Computed values

According to optB88-vdW on rev-vdW-DF2 geometries, an ordered monolayer of the amine C12H27N (R-NH2 → RNH2*, R = dodecyl) on unpassivated tetragonal W2N(001) slab with the β-Mo2N structure (surface density 5.46 molecules per nm², 1 in each cell) (remark: not checked against measurements; the uncoated surface has a lower, rebuilt form) has a per-molecule reaction energy ΔE_r (from the uncoated surface and gaseous reactant, ΔE_r < 0 favorable) of -2.60 eV.

According to BEEF-vdW on rev-vdW-DF2 geometries, an ordered monolayer of the phosphonic acid C18H39O3P (R-PO(OH)2 → RPO3H* + H*, R = octadecyl, H* on a surface anion) on clean rutile GeO2(110) slab (surface density 3.74 molecules per nm², 2 in each cell) (remark: not checked against measurements; sensitive to the slab's thickness; protons moved, so the layer isn't quite the equation's product) has a per-molecule reaction energy ΔE_r (from the uncoated surface and gaseous reactant, ΔE_r < 0 favorable) of -2.99 eV.